Relaxed structures from a DFT study of interstitial O near the interface of SiO2 on 4H-SiC(11-20)

They can include metastable forms and reference structures, such as a clean host or a free molecule. Learned potentials proposed many of the starting structures, and made any amorphous part.

A periodic cell (C80H4O58Si106, charge -2), relaxed in HSE06:
248
Lattice="10.6618 0 0 0 10.0772 0 0.455 0.5969 26.1351" pbc="T T T"
C 2.824 2.071 0.631
C 8.075 2.058 0.619
C 4.481 7.113 0.552
Si 2.797 0.146 0.666
Si 4.592 5.227 0.692
Si 7.912 0.128 0.788
Si 1.024 2.63 0.817
C 0.901 4.523 0.799
Si 9.86 5.342 0.79
C 10.049 7.2 0.812
C 1.056 9.513 0.794
Si 6.3 2.682 0.857
C 6.326 4.57 0.889
O 7.306 7.178 0.921
Si 1.147 7.665 0.931
C 6.261 9.59 0.875
Si 3.704 2.684 2.221
Si 9.009 2.692 2.166
C 3.68 4.575 2.24
Si 3.751 7.733 2.202
Si 5.432 0.144 2.256
Si 0.101 0.161 2.264
C 0.119 2.043 2.307
C 9.032 4.58 2.301
Si 1.907 5.17 2.294
C 7.395 7.054 2.342
Si 9.112 7.772 2.332
C 3.638 9.619 2.254
C 9.002 9.644 2.286
C 5.435 2.046 2.366
Si 7.259 5.174 2.365
C 2.004 7.036 2.39
Si 6.369 7.783 3.743
Si 2.79 0.169 3.778
Si 8.106 0.183 3.799
C 2.788 2.067 3.781
C 8.128 2.08 3.772
Si 1.013 2.678 3.82
Si 6.341 2.677 3.84
C 1.026 4.559 3.842
Si 4.586 5.212 3.775
Si 9.923 5.205 3.819
C 4.617 7.111 3.766
C 1.023 9.61 3.814
C 6.346 4.555 3.875
C 9.982 7.103 3.858
Si 1.075 7.721 3.85
C 6.333 9.647 3.864
Si 0.13 0.168 5.334
Si 3.688 2.692 5.312
Si 9.015 2.693 5.311
C 3.697 4.583 5.334
Si 1.927 5.209 5.346
C 7.265 7.112 5.31
Si 3.721 7.734 5.303
Si 9.039 7.735 5.336
C 3.687 9.621 5.336
C 9.018 9.624 5.348
Si 5.463 0.177 5.357
C 0.127 2.061 5.362
C 5.455 2.066 5.385
C 9.025 4.581 5.358
Si 7.249 5.218 5.35
C 1.953 7.102 5.38
Si 6.378 7.736 6.843
Si 2.801 0.174 6.855
Si 8.13 0.177 6.866
C 2.796 2.07 6.865
C 8.129 2.072 6.872
Si 1.022 2.693 6.878
Si 6.353 2.698 6.884
C 1.033 4.581 6.892
C 6.365 4.587 6.898
Si 4.593 5.215 6.855
Si 9.921 5.216 6.87
C 4.606 7.109 6.853
C 9.929 7.11 6.885
Si 1.044 7.733 6.878
C 1.026 9.622 6.884
C 6.358 9.621 6.899
C 5.464 2.072 8.43
C 10.794 2.074 8.432
Si 3.689 2.694 8.387
Si 9.02 2.698 8.398
C 3.702 4.584 8.405
C 9.033 4.586 8.412
Si 1.929 5.216 8.408
Si 7.26 5.219 8.406
C 1.937 7.111 8.416
C 7.268 7.112 8.396
Si 3.713 7.734 8.374
Si 9.04 7.738 8.399
C 3.693 9.622 8.403
C 9.025 9.627 8.412
Si 5.47 10.254 8.408
Si 10.798 10.257 8.405
C 2.795 2.068 9.923
C 8.127 2.076 9.946
Si 4.599 5.215 9.927
Si 9.931 5.219 9.926
C 4.609 7.108 9.908
C 9.941 7.114 9.937
Si 1.049 7.74 9.934
Si 6.383 7.739 9.916
C 6.358 9.627 9.949
Si 2.801 10.253 9.926
Si 8.133 10.258 9.932
Si 1.023 2.7 9.96
Si 6.353 2.699 9.952
C 1.043 4.587 9.957
C 6.373 4.587 9.953
C 1.025 9.632 9.952
Si 3.678 2.692 11.441
C 7.3 7.116 11.449
Si 3.722 7.725 11.426
C 5.453 2.079 11.499
C 10.782 2.093 11.531
Si 9.014 2.704 11.469
C 3.711 4.575 11.469
C 9.05 4.591 11.465
Si 1.945 5.222 11.478
Si 7.273 5.221 11.467
C 1.948 7.116 11.465
Si 9.069 7.748 11.461
C 3.691 9.616 11.467
C 9.021 9.634 11.47
Si 5.455 10.264 11.465
Si 10.795 10.271 11.482
C 2.743 2.049 12.924
C 4.673 7.049 12.897
Si 6.404 7.755 12.949
C 8.095 2.062 13.004
Si 6.342 2.701 13.04
C 6.395 4.585 13.025
Si 4.615 5.173 13.002
Si 9.968 5.247 12.967
C 9.975 7.128 13.006
Si 1.093 7.759 13.005
C 1.013 9.635 13.019
C 6.321 9.644 12.996
Si 2.779 10.247 12.989
Si 8.099 10.242 12.992
Si 1.026 2.737 13.074
C 1.097 4.635 13.054
Si 3.583 2.613 14.436
Si 8.988 2.751 14.442
Si 3.883 7.7 14.386
C 9.054 4.63 14.475
Si 7.303 5.321 14.492
C 2.101 7.222 14.515
C 7.281 7.18 14.498
Si 9.041 7.718 14.522
C 3.732 9.542 14.479
C 9.003 9.573 14.475
Si 10.712 10.231 14.518
C 5.369 2.06 14.565
C 10.73 2.054 14.611
C 3.743 4.515 14.587
Si 2.011 5.344 14.59
Si 5.459 10.241 14.57
H 8.51 9.945 15.38
H 2.894 2.112 15.642
O 4.781 7.293 15.725
O 0.978 5.075 15.816
O 9.72 6.941 15.845
O 3.071 9.5 15.782
O 6.213 9.495 15.826
O 5.495 2.709 15.859
O 6.451 5.028 15.853
Si 10.036 5.335 15.903
Si 1.81 8.417 15.936
O 0.579 9.466 15.863
O 8.45 2.375 15.96
O 0.325 2.45 16.005
Si 5.011 4.296 15.98
Si 6.315 7.851 15.962
Si 9.669 2.842 16.949
O 9.614 4.462 17.209
O 1.732 7.579 17.295
O 4.39 4.608 17.417
O 6.972 7.537 17.408
O 9.612 2.126 18.351
Si 1.809 7.786 18.892
Si 7.189 8.13 18.917
Si 4.58 4.232 18.971
O 8.669 8.795 19.025
O 3.387 8.032 19.149
O 5.909 9.11 19.137
O 3.983 2.776 19.221
O 0.711 8.93 19.228
O 6.143 4.235 19.339
O 3.71 10.42 19.62
O 1.456 6.465 19.759
Si 4.45 9.032 19.839
Si 9.314 2.103 19.94
O 3.774 5.275 19.866
Si 9.952 9.18 19.974
O 7.111 7.029 20.07
Si 3.304 1.741 20.234
O 1.715 1.989 20.25
O 7.774 2.43 20.256
O 9.755 0.639 20.38
Si 6.877 3.699 20.688
Si 2.489 5.683 20.747
O 10.181 3.186 20.75
Si 1.006 2.97 21.328
O 7.733 4.898 21.315
O 1.743 4.404 21.357
O 10.054 8.383 21.361
O 4.611 8.642 21.384
Si 7.182 6.394 21.566
O 3.73 1.836 21.774
O 5.77 3.334 21.776
O 3.04 6.602 21.942
O 5.687 6.417 22.187
Si 4.4 7.379 22.38
O 8.223 7.112 22.531
Si 5.018 2.221 22.665
Si 9.155 8.409 22.715
O 8.286 9.763 22.71
O 5.956 0.94 22.776
O 1.032 2.307 22.801
Si 7.203 10.5 23.687
O 4.186 7.909 23.858
O 10.111 8.305 24.014
O 4.519 2.82 24.063
O 9.956 3.561 24.108
O 7.906 1.818 24.155
Si 0.831 3.075 24.222
O 2.21 3.964 24.373
O 7.563 4.379 24.525
O 6.563 9.373 24.606
Si 8.564 3.121 24.87
O 6.992 7.069 24.981
Si 3.643 3.625 25.16
Si 3.827 8.351 25.358
O 4.326 5.051 25.538
Si 7.67 5.721 25.493
Si 10.237 8.961 25.498
O 3.797 9.997 25.48
O 0.879 9.975 25.616
O 9.024 10.004 25.628
O 0.778 2.423 25.698
O 9.312 5.686 25.68
O 2.343 7.753 25.687
H 5.96 2.848 25.84
H 1.889 5.508 26.064
Si 6.595 8.534 26.077

A periodic cell (C80H4O58Si106, charge -2), relaxed in HSE06:
248
Lattice="10.6618 0 0 0 10.0772 0 0.455 0.5969 26.1351" pbc="T T T"
Si 4.887 5.416 0.23
Si 6.023 8.257 0.163
C 4.47 7.247 0.533
C 2.823 2.117 0.635
C 8.103 2.066 0.631
Si 2.782 0.202 0.669
Si 9.831 5.364 0.735
Si 7.958 0.186 0.829
Si 1.024 2.665 0.818
C 0.877 4.552 0.765
C 10.034 7.22 0.785
O 7.2 7.266 0.809
C 1.047 9.535 0.783
Si 6.294 2.648 0.88
C 6.384 4.501 0.904
Si 1.136 7.686 0.916
C 6.244 9.835 0.895
Si 9.018 2.723 2.171
Si 3.694 2.784 2.216
C 3.678 4.625 2.212
C 7.359 7.074 2.242
Si 3.715 7.748 2.203
Si 0.098 0.186 2.262
Si 5.39 0.233 2.327
C 0.119 2.069 2.307
C 9.033 4.609 2.274
Si 1.934 5.186 2.265
Si 7.256 5.179 2.341
Si 9.092 7.784 2.303
C 3.625 9.649 2.252
C 8.995 9.66 2.303
C 5.409 2.098 2.403
C 1.978 7.061 2.377
Si 4.558 5.229 3.719
Si 6.355 7.79 3.719
Si 2.775 0.204 3.777
Si 8.099 0.212 3.81
C 2.781 2.094 3.778
C 8.121 2.109 3.77
Si 1.014 2.71 3.819
Si 6.335 2.728 3.848
C 1.016 4.588 3.826
Si 9.922 5.226 3.8
C 4.603 7.137 3.751
C 9.953 7.125 3.836
Si 1.055 7.741 3.836
C 1.011 9.632 3.809
C 6.341 4.602 3.865
C 6.328 9.661 3.86
Si 0.123 0.193 5.331
Si 3.681 2.721 5.305
Si 9.011 2.719 5.31
C 3.696 4.61 5.326
C 9.017 4.606 5.344
Si 1.924 5.227 5.329
Si 7.241 5.243 5.341
C 7.256 7.136 5.291
Si 3.711 7.754 5.29
Si 9.029 7.758 5.325
C 3.68 9.644 5.33
C 9.011 9.647 5.349
Si 5.455 0.2 5.358
C 0.121 2.085 5.359
C 5.453 2.09 5.386
C 1.939 7.124 5.366
Si 4.585 5.234 6.844
C 4.597 7.13 6.843
Si 6.369 7.756 6.831
Si 2.796 0.196 6.851
Si 8.125 0.198 6.867
C 2.793 2.091 6.862
C 8.124 2.093 6.871
Si 1.019 2.714 6.873
Si 6.349 2.72 6.884
C 1.028 4.602 6.883
C 6.361 4.609 6.893
Si 9.916 5.234 6.858
C 9.921 7.13 6.874
Si 1.038 7.752 6.868
C 1.021 9.641 6.879
C 6.353 9.641 6.895
Si 5.465 0.194 8.406
Si 10.795 0.197 8.402
C 5.461 2.09 8.43
C 10.791 2.091 8.43
Si 3.685 2.713 8.384
Si 9.017 2.715 8.395
C 3.699 4.602 8.402
C 9.03 4.603 8.405
Si 1.925 5.232 8.4
Si 7.256 5.236 8.4
C 1.932 7.128 8.408
C 7.263 7.129 8.385
Si 3.708 7.751 8.367
Si 9.035 7.754 8.391
C 3.689 9.639 8.4
C 9.021 9.643 8.41
C 2.793 2.083 9.923
C 8.126 2.09 9.945
C 6.371 4.602 9.949
Si 4.596 5.228 9.924
Si 9.928 5.233 9.921
C 4.605 7.122 9.903
C 9.937 7.128 9.931
Si 1.046 7.754 9.928
Si 6.379 7.752 9.91
C 1.022 9.646 9.949
C 6.356 9.641 9.947
Si 2.799 10.267 9.924
Si 8.131 10.272 9.93
Si 1.021 2.714 9.957
Si 6.351 2.713 9.951
C 1.04 4.601 9.952
Si 3.677 2.703 11.441
C 7.297 7.127 11.444
Si 3.72 7.736 11.422
C 5.452 2.089 11.499
C 10.782 2.104 11.529
Si 9.013 2.714 11.469
C 3.71 4.586 11.47
C 9.048 4.602 11.463
Si 1.944 5.232 11.474
Si 7.271 5.231 11.464
C 1.945 7.126 11.46
Si 9.066 7.758 11.458
C 3.69 9.626 11.466
C 9.02 9.645 11.469
Si 5.454 10.275 11.465
Si 10.793 10.282 11.48
C 2.745 2.057 12.925
C 4.671 7.057 12.894
Si 6.403 7.762 12.947
C 8.096 2.069 13.007
Si 6.342 2.708 13.042
C 6.394 4.592 13.023
Si 4.615 5.18 13.003
Si 9.967 5.253 12.966
C 9.973 7.136 13.004
Si 1.091 7.766 13.001
C 1.013 9.643 13.017
C 6.32 9.651 12.997
Si 8.098 10.249 12.992
Si 2.78 10.254 12.991
Si 1.027 2.745 13.07
C 1.097 4.643 13.052
Si 3.585 2.618 14.439
Si 8.991 2.754 14.447
Si 3.881 7.705 14.384
C 9.054 4.634 14.476
Si 7.304 5.324 14.489
C 2.099 7.227 14.511
C 7.28 7.183 14.495
Si 9.039 7.722 14.521
C 3.732 9.546 14.483
C 9.002 9.579 14.474
Si 10.713 10.236 14.515
C 5.372 2.062 14.57
C 10.734 2.059 14.607
C 3.745 4.521 14.595
Si 2.011 5.349 14.589
Si 5.461 10.242 14.577
H 8.511 9.95 15.379
H 2.899 2.113 15.644
O 4.777 7.29 15.724
O 0.978 5.081 15.815
O 9.716 6.944 15.845
O 3.071 9.498 15.788
O 6.213 9.487 15.833
O 5.497 2.71 15.865
O 6.455 5.029 15.852
Si 10.035 5.337 15.904
Si 1.806 8.418 15.934
O 0.578 9.471 15.861
O 8.465 2.374 15.971
O 0.341 2.454 15.999
Si 5.016 4.298 15.99
Si 6.313 7.841 15.965
Si 9.692 2.838 16.952
O 9.623 4.458 17.213
O 1.714 7.573 17.29
O 4.421 4.604 17.442
O 6.964 7.501 17.412
O 9.672 2.112 18.354
Si 1.802 7.752 18.888
Si 7.199 8.095 18.918
Si 4.592 4.225 18.997
O 8.67 8.784 18.989
O 3.379 8.006 19.135
O 5.913 9.062 19.139
O 3.984 2.775 19.244
O 0.707 8.888 19.256
O 6.144 4.21 19.404
O 3.732 10.408 19.564
O 1.459 6.425 19.75
Si 4.443 9.009 19.813
Si 9.355 2.072 19.938
O 3.791 5.276 19.889
Si 9.934 9.139 19.97
O 7.176 7.023 20.108
Si 3.331 1.705 20.236
O 7.816 2.414 20.23
O 1.741 1.944 20.265
O 9.764 0.599 20.387
Si 6.901 3.645 20.726
O 10.213 3.144 20.773
Si 2.491 5.664 20.757
Si 1.041 2.929 21.342
O 9.968 8.3 21.34
O 1.77 4.368 21.363
O 7.713 4.868 21.368
O 4.582 8.648 21.365
Si 7.162 6.366 21.599
O 3.775 1.75 21.773
O 5.863 3.166 21.833
O 3.009 6.608 21.952
O 5.644 6.418 22.151
Si 4.371 7.393 22.371
O 8.164 7.056 22.648
Si 5.018 2.131 22.73
Si 9.108 8.361 22.714
O 8.201 9.691 22.663
O 1.083 2.255 22.809
O 5.862 0.804 23.005
O 4.174 7.985 23.832
Si 7.207 10.379 23.757
O 10.079 8.348 24.003
O 4.489 2.821 24.068
O 9.976 3.473 24.098
O 7.947 1.681 24.179
Si 0.862 3.032 24.225
O 2.197 3.97 24.359
O 7.612 4.194 24.482
O 6.753 9.137 24.692
Si 8.616 2.983 24.877
O 6.417 6.446 24.988
Si 3.631 3.66 25.157
Si 3.805 8.436 25.329
Si 7.643 5.508 25.447
O 4.276 5.102 25.465
Si 10.235 8.987 25.493
O 3.788 10.081 25.456
O 9.258 5.779 25.596
O 0.882 9.993 25.595
O 0.799 2.414 25.712
O 2.344 7.798 25.668
O 9.039 10.036 25.682
H 5.955 2.838 25.856
H 1.887 5.521 26.037

A periodic cell (C80H4O57Si106), relaxed in r2SCAN:
247
Lattice="10.6618 0 0 0 10.0772 0 0.455 0.5969 26.1351" pbc="T T T"
C 4.442 7.071 0.475
Si 2.774 0.152 0.625
C 8.013 1.98 0.569
C 2.8 2.067 0.587
Si 4.535 5.188 0.628
Si 8.043 0.021 0.835
Si 1.001 2.651 0.776
Si 6.286 2.685 0.799
C 0.906 4.542 0.763
C 6.303 4.591 0.785
Si 9.88 5.357 0.761
C 9.991 7.224 0.757
C 1.043 9.523 0.779
Si 1.106 7.675 0.899
C 6.639 8.814 1.298
Si 8.971 2.726 2.144
Si 3.697 2.651 2.179
C 3.684 4.559 2.199
C 8.963 4.674 2.244
Si 7.178 5.365 2.232
C 7.247 7.448 2.25
Si 3.734 7.708 2.175
C 3.676 9.604 2.189
Si 0.139 0.214 2.261
C 5.462 1.96 2.279
C 0.101 2.097 2.275
Si 1.9 5.166 2.267
C 1.983 7.038 2.345
Si 9.072 7.826 2.29
C 9.073 9.691 2.312
Si 5.487 10.074 2.32
C 2.789 2.075 3.742
C 8.126 2.111 3.748
C 4.609 7.13 3.747
Si 2.812 0.179 3.761
Si 8.136 0.218 3.825
Si 1.005 2.705 3.801
Si 6.348 2.704 3.783
C 1.005 4.582 3.809
C 6.343 4.633 3.777
Si 4.566 5.229 3.757
Si 9.892 5.23 3.794
C 9.928 7.126 3.807
Si 1.051 7.735 3.822
C 1.045 9.629 3.786
Si 6.374 7.796 3.854
C 6.358 9.66 3.908
Si 0.145 0.189 5.331
C 0.128 2.081 5.337
C 5.458 2.112 5.339
Si 3.678 2.714 5.297
Si 9.015 2.718 5.309
C 3.68 4.603 5.304
C 9.013 4.603 5.33
Si 1.905 5.228 5.333
Si 7.236 5.232 5.332
Si 3.701 7.751 5.301
Si 9.031 7.753 5.34
C 3.693 9.642 5.316
C 9.028 9.644 5.344
Si 5.459 0.22 5.378
C 1.926 7.123 5.351
C 7.26 7.12 5.352
C 2.794 2.088 6.843
Si 4.575 5.231 6.849
C 4.586 7.127 6.841
Si 2.798 0.192 6.855
Si 8.131 0.197 6.877
C 8.124 2.092 6.854
Si 1.017 2.71 6.873
Si 6.348 2.721 6.875
C 1.021 4.599 6.872
C 6.352 4.604 6.87
Si 9.908 5.232 6.866
C 9.919 7.127 6.872
Si 1.033 7.75 6.877
Si 6.361 7.754 6.875
C 1.025 9.638 6.872
C 6.354 9.645 6.896
Si 5.462 0.194 8.42
Si 10.793 0.195 8.411
C 5.458 2.09 8.413
C 10.788 2.089 8.419
Si 3.68 2.71 8.386
Si 9.013 2.714 8.4
C 3.69 4.599 8.391
C 9.021 4.602 8.4
Si 1.915 5.23 8.408
Si 7.246 5.234 8.404
C 1.922 7.126 8.407
C 7.253 7.128 8.404
Si 3.696 7.749 8.382
Si 9.028 7.753 8.406
C 3.686 9.638 8.395
C 9.018 9.641 8.409
C 2.787 2.081 9.916
C 8.12 2.089 9.94
C 6.36 4.6 9.943
Si 4.584 5.227 9.931
Si 9.917 5.232 9.932
C 4.592 7.121 9.907
C 9.925 7.126 9.936
Si 1.034 7.752 9.941
Si 6.367 7.751 9.934
Si 2.791 10.265 9.934
Si 8.124 10.27 9.943
Si 1.013 2.712 9.964
Si 6.343 2.712 9.955
C 1.029 4.599 9.95
C 1.014 9.644 9.95
C 6.347 9.641 9.953
Si 3.667 2.702 11.449
Si 3.705 7.735 11.437
C 5.443 2.089 11.499
C 10.773 2.102 11.529
Si 9.003 2.714 11.477
C 3.696 4.584 11.467
C 9.035 4.601 11.466
Si 1.93 5.231 11.486
Si 7.258 5.23 11.475
C 1.93 7.125 11.467
C 7.282 7.126 11.458
Si 9.052 7.757 11.475
C 3.678 9.625 11.472
C 9.009 9.644 11.476
Si 5.443 10.274 11.482
Si 10.783 10.28 11.494
C 2.734 2.055 12.929
C 4.653 7.056 12.905
C 8.084 2.068 13.008
C 6.379 4.591 13.029
Si 4.598 5.18 13.01
Si 9.951 5.252 12.982
C 9.954 7.135 13.018
Si 1.073 7.764 13.017
Si 6.386 7.761 12.966
C 0.998 9.641 13.029
C 6.306 9.651 13.011
Si 8.085 10.249 13.009
Si 2.764 10.254 13.005
Si 1.017 2.746 13.083
Si 6.331 2.709 13.054
C 1.081 4.641 13.058
Si 3.858 7.698 14.401
Si 3.567 2.614 14.453
Si 8.971 2.752 14.455
C 9.038 4.631 14.49
Si 7.289 5.321 14.505
C 2.077 7.223 14.526
C 7.263 7.18 14.51
Si 9.022 7.722 14.545
C 3.722 9.54 14.492
C 8.987 9.578 14.49
Si 10.697 10.235 14.536
C 5.355 2.058 14.582
C 10.714 2.054 14.614
C 3.724 4.519 14.593
Si 1.991 5.345 14.606
Si 5.449 10.24 14.601
H 8.494 9.952 15.395
H 2.864 2.107 15.648
O 4.754 7.274 15.737
O 0.96 5.065 15.834
O 3.057 9.491 15.817
O 5.462 2.716 15.895
O 6.437 5.025 15.868
Si 10.016 5.328 15.93
O 9.702 6.939 15.869
O 0.56 9.473 15.884
O 6.194 9.479 15.857
O 0.314 2.439 16.031
O 8.425 2.366 15.97
Si 4.986 4.311 15.989
Si 6.29 7.83 15.977
Si 1.785 8.413 15.952
Si 9.649 2.821 16.965
O 9.593 4.444 17.235
O 1.679 7.559 17.305
O 4.347 4.65 17.42
O 6.931 7.479 17.428
O 9.589 2.077 18.363
Si 1.774 7.748 18.898
Si 7.166 8.117 18.909
Si 4.539 4.213 18.953
O 8.642 8.802 18.967
O 3.362 7.971 19.147
O 5.881 9.092 19.129
O 3.952 2.74 19.158
O 6.106 4.214 19.325
O 0.693 8.903 19.277
O 3.65 10.374 19.611
O 1.418 6.426 19.772
Si 4.416 8.995 19.81
Si 9.269 2.052 19.942
O 3.745 5.215 19.913
Si 9.902 9.149 19.953
O 7.134 7.067 20.129
Si 3.243 1.719 20.163
O 1.653 1.975 20.185
O 7.72 2.365 20.25
O 9.705 0.593 20.432
Si 6.844 3.655 20.655
O 10.116 3.143 20.775
Si 2.441 5.636 20.759
Si 0.959 2.925 21.299
O 7.714 4.846 21.29
O 9.899 8.293 21.32
O 1.686 4.363 21.383
O 4.594 8.594 21.361
Si 7.165 6.334 21.569
O 3.649 1.849 21.718
O 5.75 3.304 21.774
O 2.996 6.556 21.968
O 5.669 6.362 22.211
Si 4.371 7.329 22.337
Si 4.943 2.194 22.599
O 5.841 0.871 22.723
O 8.173 6.977 22.653
Si 9.078 8.312 22.704
O 1.01 2.229 22.774
O 8.111 9.604 22.777
Si 7.087 10.501 23.642
O 4.228 7.889 23.835
O 4.484 2.763 24.033
O 9.915 3.508 24.036
O 10.115 8.303 23.954
O 7.822 1.814 24.06
Si 0.8 3.03 24.167
O 2.169 3.941 24.323
O 7.558 4.402 24.455
Si 8.527 3.082 24.778
O 6.41 9.621 24.819
Si 3.599 3.597 25.093
O 7.38 7.275 25.265
Si 3.766 8.339 25.296
Si 10.244 8.968 25.42
O 3.783 9.987 25.45
O 4.293 5.028 25.465
Si 7.751 5.689 25.455
O 9.369 5.609 25.636
O 2.284 7.763 25.636
O 0.863 10.005 25.576
O 9.012 10.012 25.573
O 0.727 2.439 25.676
H 5.954 2.827 25.78
H 1.883 5.525 26.02
Si 6.493 8.48 25.99
